Simulation summary

DFT (PBEsol) predicts that zinc blende beryllia has an average electronic part of the relative permittivity of 3.134, a mean κ_lat (T = 300 K) of 433.2 W/m·K, a directionally averaged lattice thermal conductivity at 300 K without isotope scattering of 444.5 W/m·K, a static refractive index n(0) averaged over directions of 1.770 and a double refraction (n_e − n_o) of 0.000. In experiments on BeO (P63mc), the thermal conductivity is 250 W/(m K) (substrate) and the size of the birefringence is 0.014 (single crystal). In experiments on BeO (bromellite (wurtzite type), P63mc), the refractive index is 1.719 (at 589 nm). In experiments on BeO (wurtzite, P63mc), the electronic permittivity is 2.95. HSE06 hybrid DFT gives SrPdP (I41md) a formation enthalpy of -1.10 eV/atom. vdW-DF2 predicts that TiW4C5 (Amm2) has a theoretical VBM–CBM gap of 0.00 eV. MACE-MPA-0 (machine-learned potential) predicts that YCuIn (P63/mmc) has a G_Hill of 32.40 GPa, a Hill-averaged Young's modulus of 82.08 GPa, an elastic constant C11 of 122.0 GPa, an elastic constant C12 of 57.61 GPa, an elastic constant C13 of 31.89 GPa and an elastic constant C33 of 70.81 GPa. DFT (PBEsol) gives AgPbBr2Cl (Pm) a mean atomic volume of 34.5 Å3/atom. HSE06 hybrid DFT gives AlVO4 (aluminium vanadate) (C2/m) a wavenumber of the lowest-lying optical phonon at the Brillouin zone centre (negative if imaginary) of 104.9 1/cm. MN15-L gives AlTaO4 (aluminium tantalate) (P2/c) a theoretical VBM–CBM gap of 4.59 eV. HSE06+D3(BJ) gives ZrHf2S4Te2 (P3m1) a formation enthalpy of -1.57 eV/atom.